- Langmuir–Hinshelwood reaction between C6H6* and O* giving cyclo[CCHCHCHCHCH]* and OH* on Ru(0001): r2SCAN+rVV10//rev-vdW-DF2 (remark: not checked against measurements) reaction energy (each species adsorbed separately) 1.07 eV
- non-crystalline SiO2 with 4.1 surface OH groups per square nanometer, bis(cyclopentadienyl)ruthenium adsorbed on a full inhibitor layer of butylphosphonic acid (bound by BuPO3H2 + OH* → PC4H10O3* + H2O; 3.4 per nm²), less one molecule per cell,, 1.45 nm² cell, gas at 10 Pa: transition-state theory on r2SCAN+rVV10 (remark: not checked against measurements; one patch of a glass that a learned potential made; the slab has a lower form; with estimated vibrations) log10 of the equilibrium fractional coverage by the intact molecule, ignoring reactions (250 °C) -4.5
- (3 NH2 + 1 NH3) per 4 top Al atoms on AlN(0001), reaction Ru(chd)(CO)3 → Ru(chd)(CO)2* + CO (Ru(chd)(CO)3 = tricarbonyl(1,3-cyclohexadiene)ruthenium), 1.00 nm² cell, gas at 10 Pa: transition-state theory on HSE06-D3(BJ)//r2SCAN+rVV10 (remark: r2SCAN+rVV10 missed its lab check on sticking probabilities; the polar slab has an unscreened field) Arrhenius activation energy of the reaction from the adsorbed state (250 °C) 1.94 eV, log10 of the rate constant of the reaction from the adsorbed state in s⁻¹ (250 °C) -5.1, log10 of the reverse rate constant in s⁻¹ (250 °C) 11.7, log10 of the reaction probability per collision (250 °C) -17.8
- Y,Gd-codoped t-HfO2 (P42/nmc) with 6.25% Y and 6.25% Gd on the cation sublattice and 3.12% of O sites vacant for charge compensation, stress-free, one quasi-random Hf28Y2Gd2O62 cell: r2SCAN+rVV10 (remark: the tetragonal cell is distorted, and is tetragonal only on average) volume per cation site 33.48 Å³
- free pair of neutral hydrogen and magnesium atoms, lowest electronic state found, classical scattering by the repulsive part of the potential, by centre-of-mass energy: scalar-relativistic Hartree-Fock (remark: not checked against measurements) momentum-transfer cross section (at 100 eV) 0.568 Å², momentum-transfer cross section (at 300 eV) 0.205 Å², momentum-transfer cross section (at 1000 eV) 0.0579 Å²
- amorphous indium gallium zinc oxide with an atomic ratio of In:Ga:Zn = 1:1:4, defect-free: r2SCAN with semicore states (remark: such values missed their lab check; a learned potential made the glass) mean size of the quadrupole coupling C_Q of ⁶⁷Zn (highest of 4 quenched samples) 22.3 MHz, scatter (1σ) of the mean size of the quadrupole coupling C_Q of ⁶⁷Zn (over 4 quenched samples) 1.6 MHz, mean size of the quadrupole coupling C_Q of ⁷¹Ga (mean over 4 quenched samples) 16.5 MHz, mean size of the quadrupole coupling C_Q of ⁷¹Ga (lowest of 4 quenched samples) 15.2 MHz, mean size of the quadrupole coupling C_Q of ⁷¹Ga (highest of 4 quenched samples) 17.2 MHz, scatter (1σ) of the mean size of the quadrupole coupling C_Q of ⁷¹Ga (over 4 quenched samples) 0.9 MHz
- YNiAl4 in Cmcm, r2SCAN structure, axes a < c < b: r2SCAN with spin–orbit coupling ballistic conductance per area (across the (111) plane) 0.522 ×10¹⁵ S/m²
- free pair of neutral potassium and zirconium atoms, lowest electronic state found, classical scattering by the repulsive part of the potential, Zr striking K at rest, by laboratory energy: scalar-relativistic r2SCAN (remark: not checked against measurements) nuclear stopping cross section (at 333 eV) 599 eV Å², nuclear stopping cross section (at 1000 eV) 1060 eV Å², nuclear stopping cross section (at 3333 eV) 1770 eV Å², nuclear stopping cross section (at 10000 eV) 2550 eV Å²
- protonolysis reaction ScBr3(g) + HI(g) → ScBr2I(g) + HBr(g): collision-limit rate theory on ωB97M-V//ωB97X-D3(BJ) (remark: this method missed its lab check on rates; no saddle was found, and the real rate may be far lower) log10 of an upper bound on the rate constant in cm³ molecule⁻¹ s⁻¹ (100 °C, high-pressure limit) -11.1, log10 of an upper bound on the rate constant in cm³ molecule⁻¹ s⁻¹ (200 °C, high-pressure limit) -10.7, log10 of an upper bound on the rate constant in cm³ molecule⁻¹ s⁻¹ (300 °C, high-pressure limit) -10.4, log10 of an upper bound on the rate constant in cm³ molecule⁻¹ s⁻¹ (400 °C, high-pressure limit) -10.2
- SiCl2(OH)2 → SiCl(OH)2 + Cl (gas phase): ωB97M-V//ωB97X-D3(BJ) (remark: not checked against measurements) bond dissociation energy at 0 K 5.00 eV
- gaseous CH2OMe⁺, singlet, cation of: methoxymethyl radical: ωB97X-D3(BJ) shortest C-H bond length 1.087 Å, longest C-H bond length 1.094 Å, shortest C-O bond length 1.234 Å, longest C-O bond length 1.485 Å
- InGaZnO4 quenched into the amorphous state at 270 K ps⁻¹, O atom (bonded to 1 In, 1 Ga and 1 Zn; 3.36 Å from the defect) at interstitial H (charge -1; as a hydroxyl; nearest metals Zn at 2.1 Å, Ga at 2.3 Å, Ga at 2.5 Å, In at 2.9 Å and In at 3.2 Å): DFT-r2SCAN (remark: not checked against measurements; a learned potential made the glass; metals trap two of the electrons, and in HSE06 such forms are almost never as stable as charge +1; includes a lasting rearrangement of the glass; without the cell's charged background, about 0.2 eV higher per unit of positive charge; with the core hole its sign may differ) initial-state O 1s binding-energy shift (relative to its element's mean in the defect-free film) -0.65 eV, initial-state O 1s binding-energy shift (relative to the same atom without the defect) -0.47 eV